First-principles data

Within LAK on r2SCAN geometries, a Zn atom (bonded to 4 O; 3.37 Å from the defect) at interstitial H (charge -1; as H on metal; nearest metals In at 1.8 Å, In at 2.1 Å, Zn at 2.2 Å, Zn at 2.4 Å and Zn at 3.2 Å) in a-InGaZnO (In:Ga:Zn = 1:1:4) (remark: such values missed their lab check; a learned potential made the glass; usually not the lowest form at this charge) is found to have a ⁶⁷Zn quadrupolar coupling constant C_Q of -19.8 MHz.
The B step (close-packed, with a triangular microfacet) on the (111) surface of Ni (Fm-3m) (unreconstructed, one layer high) was studied in GGA-PBEsol (remark: the same calculation in r2SCAN+rVV10 missed its lab check), where its E_step per unit length (extrapolated to L → ∞ from terrace widths L = 4.9–13.4 Å) equals 169.3 meV/Å.
Within LAK on r2SCAN geometries, an O atom (bonded to 2 In and 1 Ga; 3.52 Å from the defect) at an O vacancy holding one H (charge -1; as H on metal; the missing O was bonded to 1 In and 2 Ga; nearest metals Ga at 1.8 Å, Ga at 2.0 Å, In at 2.5 Å, Zn at 3.3 Å and Ga at 3.4 Å) in a-InGaZnO (In:Ga:Zn = 1:4:1) (remark: such values missed their lab check; a learned potential made the glass; it may ionize in a larger cell; metals trap two of the electrons, and in HSE06 such forms are almost never as stable as charge +1) is found to have an electric quadrupole coupling constant C_Q of the O-17 nucleus of 4.58 MHz.
A Cl atom (bonded to Mo; one of 2 alike) of intact adsorbed MoO2Cl2 on hydroxylated MgO(111) surface with 13.1 bridging OH groups per nm² (surface coverage 1.09 nm⁻²) was studied in r2SCAN on r2SCAN+rVV10 geometries (remark: a bond of the surface opens; less sure, as electrons probably drifted into a level that the hole pulls down), where its final-state partial charge on Cl from Bader analysis, including the charge of the core hole equals 0.12 e and its change in adsorbate Bader electron population from the ground state to the core-hole state (overestimates electron transfer) equals 0.25.
The band of the O-H stretch of weakly hydrogen-bonded OH bonded to Si (the lower in wavenumber of 2 such; one mode per cell) at the reacting site before the step O-H* + SiH2I2 → O-SiH2I* + HI on α-cristobalite SiO2(101) slab bearing 4.9 single silanols (≡Si-OH) per square nanometer of surface (in-plane cell area of 1.6 nm²) was studied in rev-vdW-DF2 (remark: not checked against measurements), where its I_IR per cell (E ⊥ surface) equals 17 km/mol.
Within r²SCAN, Al substituting for Cu at the metastable form of the coincidence interface of Al-terminated θ-CuAl2(001) with Ta-terminated WC-type TaN(0001) (substituting for Cu 2.9 Å from the interface plane, one antisite atom per 1.08 nm², matched at 3:15 surface cells, rotated by 15°, TaN strained by 0.1% and -3.7%) (remark: not checked against measurements; an idealized interface, with no sites tried inside the TaN; the clean interface may be only metastable) is found to have a segregation energy E_seg (zero: solute substituting in bulk CuAl2, negative: bound) of -0.30 eV.
The reaction Ga(CH3)3(g) → Ga(CH3)2* + CH3* (dissociative adsorption; Ga(CH3)2 goes to the N atom and CH3 to the In atom) at two top atoms that face each other across a trough (bare In and bare N) on unpassivated clean InN(10-10) surface (A = 1.61 nm² per surface cell) was studied in r2SCAN+rVV10 (remark: this method missed its lab check on barriers), where its activation energy with respect to the adsorbed reactant equals 0.02 eV, its relative energy of the transition state (zero = separated reactants) equals -1.92 eV and its reverse barrier equals 0.22 eV.
rock salt Al0.67Sc0.33N with Zn on 2.08% of the cation sites and Si on 2.08% of the cation sites (stress-free, one quasi-random Al30Sc16SiZnN48 cell) was studied in GGA-PBEsol (remark: the same calculation in HSE06 missed its lab check), where its theoretical band-gap energy (counting any defect levels) equals 1.27 eV.
Within optB88-vdW//rev-vdW-DF2, the reaction CH3NCHCCH2* → CH2CCHNCH2* + H* on Al/Cu-terminated θ-CuAl2(101) (remark: the same calculation in rev-vdW-DF2 missed its lab check) is found to have an activation barrier relative to the adsorbed reactant of 1.38 eV.
The band of the bend of OH bonded to two Hf (the higher in wavenumber of 2 such; 2 modes per cell) at the reacting site after the step O-H* + MoOCl4 → O-MoOCl3* + HCl on OH-covered monoclinic HfO2(-111) (2.3 terminal OH nm⁻², 2.3 bridging OH nm⁻²) (in-plane cell area of 1.3 nm²) was studied in rev-vdW-DF2 (remark: such values missed their lab check in r2SCAN+rVV10; other bonds also changed, which the equation doesn't show; the product may have lower forms), where its harmonic band position averaged over modes with intensities as weights equals 982 cm^-1.
an unsupported 6-cation-layer slab model of the rutile (P42/mnm) TiO2 (110) surface (2×1 cell, bare faces, 2 indium in place of titanium and 1 oxygen vacancy per 38 Å² cell, dopants in the middle layers) was studied in one-shot HSE06 on r2SCAN+rVV10 orbitals and geometries (remark: not checked against measurements; the k-mesh can miss a band edge), where its surface ionization potential on the side where the vacuum level lies higher equals 8.40 eV and its ionization potential (IP) at the face with the lower vacuum level equals 8.16 eV.
Within harmonic transition-state theory on r2SCAN+rVV10//rev-vdW-DF2, the Si3H8* → SiH3SiH2SiH2* + H* step on Si-terminated NbSi2(10-12) at a CH3 precoverage of 7.8 nm⁻² (in-plane cell area 1.53 nm²) (remark: the same calculation in rev-vdW-DF2 missed its lab check on clean surfaces' barriers; the surface itself rearranges; it may split as it lands; may include a further rebuilding of the surface; getting through the layer probably has a higher barrier) is found to have a lg(k_fwd/s⁻¹) at 200 °C of 11.6, a lg(k_fwd/s⁻¹) at 300 °C of 11.5 and a lg(k_fwd/s⁻¹) at 400 °C of 11.4.